DFT results

compound  space group  method  remark  E_f [eV per atom]
AuAsO₄  I4̄  optB88-vdW  doubtful: it includes the strain energy of another functional's geometry  -0.5
Mg₆IrPd₂  P3̄m1  PBEsol  -  -0.4
Ca₄Ir₂InGaN₂  I4/mmm  r²SCAN  -  -0.6
Ag₂CdSiTe₄  I4̄2m  vdW-DF-C09  -  0.0
CrAu₃  Pm3̄m  PBEsol  -  0.1
Ca3BeN2O  P4/mmm  LDA  -  -1.8
Na₂MnSnI₆  R3  vdW-DF-C09  -  -1.2
Ni₂CuPb  I4/mmm  PBEsol  -  0.1